Computed values

r²SCAN run on La5AgGa4 (P4/mmm) finished: real part of the dielectric function at 633 nm = -6.5, imaginary part of the relative permittivity at 633 nm = 23
r2SCAN+SOC run on NaLiY2Te4 (P2/m) finished: spin-orbit split-off energy = 0.91 eV, valence-band spin-splitting energy = 0.00 meV, valence-band linear Rashba/Dresselhaus spin-splitting coefficient = 0.00 eV Å, conduction-electron spin splitting = 0.00 meV, conduction-band spin-splitting coefficient α = 0.00 eV Å
r²SCAN run on AcCm3N4 (Amm2) finished: formation energy per atom = -1.45 eV/atom
r²SCAN run on Ba2Pd4ZnAs3 (P-4m2) finished: formation energy per atom = -0.80 eV/atom
r2SCAN+U+rVV10 shifted to the HSE06 gap run on C4H20MnN4O18V6 (P-1) finished: index of refraction at 8° to the a-axis for a wavelength of 589 nm = 1.93, n(589 nm) at 36° from the b axis = 2.02, refractive index at 589 nm at 41° to the c axis = 2.09
r²SCAN run on Mg3Cu4Ge2 (P-62m) finished: bare conduction-electron plasma energy Ep = 5.59 eV, smallest principal value of unscreened ħω_p = 5.07 eV, lowest plasmon frequency = 14.87 eV, plasmonic FOM (−Re ε/Im ε) at 633 nm = 0.46, fraction of incident sunlight absorbed by an opaque specimen = 31 %, daylight transmittance of a 10 nm film = 23 %
r²SCAN run on Ca2PdZn7 (P-4m2) finished: Bader partial charge averaged over Ca sites = 1.41 e, Bader partial charge averaged over Pd sites = -0.81 e, Bader partial charge averaged over Zn sites = -0.29 e
r²SCAN run on Ca2Ag2In (P4/mbm) finished: Bader partial charge averaged over Ca sites = 1.37 e, Bader partial charge averaged over Ag sites = -1.04 e, Bader partial charge averaged over In sites = -0.66 e
r²SCAN run on Ca5Pd2Bi (I4/mcm) finished: theoretical Eg (with SOC) = 0.00 eV
r²SCAN run on ScZr2NiAu2Al3 (Amm2) finished: spectral reflectance R(λ) at 450 nm = 52 %, spectral reflectance R(λ) at 550 nm = 51 %, spectral reflectance R(λ) at 633 nm = 54 %, spectral reflectance R(λ) at 650 nm = 53 %
r²SCAN run on Zr2Co12B7 (P-6) finished: net spin moment = 0.00 μB/atom
r2SCAN+rVV10 run on PbBi6Te10 (R-3m) finished: mean atoms-in-molecules (AIM) basin volume for Pb = 27.2 Å3, mean atoms-in-molecules (AIM) basin volume for Bi = 27.4 Å3, mean atoms-in-molecules (AIM) basin volume for Te = 40.2 Å3
r2SCAN+rVV10 run on RbIn2AcCl6 (R3) finished: mean atoms-in-molecules (AIM) basin volume for Rb = 28.1 Å3, mean atoms-in-molecules (AIM) basin volume for In = 33.4 Å3, mean atoms-in-molecules (AIM) basin volume for Ac = 25.9 Å3, mean atoms-in-molecules (AIM) basin volume for Cl = 34.6 Å3
r2SCAN+U run on Mg2CoNpO6 (R3) finished: net spin moment = 0.40 μB/atom
r2SCAN+rVV10 run on BaSrMgS3 (Pnma) finished: me*[010] = 0.37 m0, conduction-band effective mass along a = 0.48 m0, me*[001] = 0.68 m0
r²SCAN run on Pt12Ga3Ge (P4/mmm) finished: Bader partial charge averaged over Pt sites = -0.32 e, Bader partial charge averaged over Ga sites = 0.99 e, Bader partial charge averaged over Ge sites = 0.82 e
HSE run on Ce2PH2I (P-3m1) finished: theoretical Eg (direct) = 1.74 eV
r²SCAN run on SrZnO2 (R-3m) finished: E_hull = 138 meV/atom, E_coh = 4.42 eV/atom, crystal density = 4.10 g cm⁻³
r²SCAN run on W2RuB2 (Pnnm) finished: Ru-site Vzz = 6.90 ×10²¹ V/m², quadrupole asymmetry parameter for ruthenium = 0.44, magnitude of the Ru quadrupole coupling constant = 76.8 MHz, position of the highest-frequency peak in the ruthenium NQR spectrum = 22.2 MHz
r2SCAN+rVV10 run on Ba4SbP2 (I-42d) finished: mean atoms-in-molecules (AIM) basin volume for Ba = 29.0 Å3, mean atoms-in-molecules (AIM) basin volume for Sb = 49.9 Å3, mean atoms-in-molecules (AIM) basin volume for P = 41.1 Å3
r2SCAN+U run on BiFeSc2O6 (R3) finished: B/G ratio = 2.48, longitudinal speed of sound = 6.51 km s⁻¹, transverse sound velocity = 3.33 km s⁻¹, average sound velocity = 3.74 km s⁻¹, Debye temperature TD = 482 K, minimum lattice thermal conductivity = 1.4 W/(m K)
r²SCAN run on ZrTi2Mn (P4/mmm) finished: first-neighbor distance r(Ti–Mn) = 2.55 angstrom, Zr–Zr nearest-neighbor distance = 3.03 angstrom
r²SCAN run on Co2Ni (C2/m) finished: B0 = 225 GPa
r2SCAN+rVV10 run on Sb3SeBr7 (P3m1) finished: electron effective mass in the ab plane = 0.31 m0, me*[001] = 3.7 m0
r²SCAN run on CrCuAl2 (P4/mmm) finished: B0 = 106 GPa
r²SCAN run on LaMnGe2 (P21/m) finished: mean atoms-in-molecules (AIM) basin volume for La = 23.3 Å3, mean atoms-in-molecules (AIM) basin volume for Mn = 14.3 Å3, mean atoms-in-molecules (AIM) basin volume for Ge = 24.1 Å3
r²SCAN run on Cu3CrTe3S (R3m) finished: number of 3d electrons per copper atom in filled states = 9.7, occupied Cu 3d band center relative to the Fermi level = -2.70 eV, number of 3d electrons per chromium atom in filled states = 5.1, occupied Cr 3d band center relative to the Fermi level = -2.28 eV, number of 5s electrons per tellurium atom in filled states = 1.8, occupied Te 5s band center relative to the Fermi level = -11.46 eV
r²SCAN run on Li3Tl(NO3)4 (R32) finished: number of 2p electrons per oxygen atom in filled states = 4.5, occupied O 2p band centre relative to the VBM = -3.51 eV
r²SCAN run on Tl2VTe3O12 (R-3m) finished: n-type DOS effective mass = 2.7 m0, effective density of states at the conduction band edge at room temperature = 1.1e+20 per cm³, energy distance to the next-lowest conduction band with the same spin orientation = 0.15 eV, hole eff. mass = 24 m0, mdh* = 17 m0, effective density of states at the valence band edge at room temperature = 1.8e+21 per cm³
r²SCAN run on MnPd5 (P-62m) finished: formation energy per atom = -0.23 eV/atom
r²SCAN run on Ba2Co4Ge3As (Amm2) finished: magnitude of the As quadrupole coupling constant = 27.5 MHz, position of the highest-frequency peak in the arsenic NQR spectrum = 13.8 MHz
r2SCAN+rVV10 shifted to the HSE06 gap run on C17H15BrO2S (P-1) finished: long-wavelength limit of the optical refractive index n∞ = 1.89, optical dielectric constant = 3.59, index of refraction at 589 nm = 1.99, Δn(λ → ∞) = 0.558, birefringence value (Δn) at λ = 589 nm = 0.713, νd = 11